DFT results

Calculations on Rb3As7 (P21/m) with r2SCAN+rVV10 yield a crystallographic density Dx of 3.77 g/cm3, a signed distance to the hull of all other phases (positive above) of 41 meV per atom and an energy of cohesion of 2.81 eV atom⁻¹.